DFT results

SiH2(NHtBu)2 adsorbed on amorphous SiO2 with 4.1 Si-CH3 per nm², coverage 0.69 per nm², intact; HSE06-D3//r2SCAN+rVV10 (remark: not checked against measurements; one small patch, and a learned potential made the glass); E_ads (negative for stable adsorption): -0.79 eV
SF6 adsorbed on H-terminated 4H-SiC(0001), with one H on each top Si atom, molecular adsorption, coverage 1.02 nm⁻²; RPBE-D3//r2SCAN+rVV10 (remark: not checked against measurements); E_ads (negative for stable adsorption): -0.16 eV
SiMe3(OEt) adsorbed on hydroxylated monoclinic HfO2(-111), with 2.3 terminal OH and 2.3 bridging OH per nm², molecular adsorption, coverage 0.76 nm⁻²; rev-vdW-DF2//r2SCAN+rVV10 (remark: not checked against measurements); E_ads (negative for stable adsorption): -1.02 eV
ZnEt2 adsorbed on Ru(0001), with a quarter layer of O in hcp hollows (2×2), coverage 0.57 per nm², intact; vdW-DF2 (remark: not checked against measurements; at best metastable, as a reacted form is lower in r2SCAN+rVV10); E_ads (negative for stable adsorption): -0.81 eV
AlEt3 adsorbed on Si(111), with one CH3 on each top Si atom, molecular adsorption, coverage 0.87 nm⁻²; ωB97M-V//r2SCAN+rVV10 (remark: not checked against measurements; counts from the monomer, though the vapour can be largely dimers); E_ads (negative for stable adsorption): -0.69 eV
isobutane adsorbed on hydroxylated α-Al2O3(0001), with 15.3 bridging OH per nm², coverage 0.73 per nm², intact; rev-vdW-DF2//r2SCAN+rVV10 (remark: not checked against measurements); E_ads (negative for stable adsorption): -0.33 eV
CH2F2 on Rh(111); r2SCAN+rVV10//rev-vdW-DF2 (remark: the same calculation in rev-vdW-DF2 missed its lab check; the slab's lower magnetic state isn't used); adsorption energy (negative values indicate binding): -0.34 eV; formation energy w.r.t. HF(g) + CH4(g) + H2(g): 1.48 eV
TiCl4 adsorbed on fluorinated anatase TiO2(001), with 4.7 terminal F per nm², molecular adsorption, coverage 0.78 nm⁻²; rev-vdW-DF2//r2SCAN+rVV10 (remark: not checked against measurements; the real surface's reconstruction is left out); E_ads (negative for stable adsorption): -0.98 eV
atomic F adsorbed on Mo(110) precovered with 8.0 O per nm², 1.12 nm² cell; RPBE//rev-vdW-DF2 (remark: the same calculation in rev-vdW-DF2 missed its lab check on clean surfaces); adsorption energy (negative values indicate binding): -4.43 eV; ΔE_ads relative to the clean surface (positive = weaker adsorption): 0.19 eV
octafluorocyclobutane adsorbed on bare Pt(111), molecular adsorption, coverage 0.94 nm⁻²; rev-vdW-DF2 (remark: the same calculation in r2SCAN+rVV10 missed its lab check); E_ads (negative for stable adsorption): -0.30 eV
Al(dmap)(CH3)2 adsorbed on Al/Ni-terminated NiAl(110), dmap: 1-dimethylamino-2-propoxide; optB88-vdW//rev-vdW-DF2 (remark: the same calculation in rev-vdW-DF2 missed its lab check); adsorption energy (negative values indicate binding): -1.56 eV; energy of formation from Al(s), CH4(g), H2O(g), NH3(g) and H2(g): 2.34 eV
CH3CH(CH3)OH on Ir(111); rev-vdW-DF2 (remark: this method missed its lab check); adsorption energy (negative values indicate binding): -0.86 eV; formation energy w.r.t. CH4(g) + H2O(g) + H2(g): 1.27 eV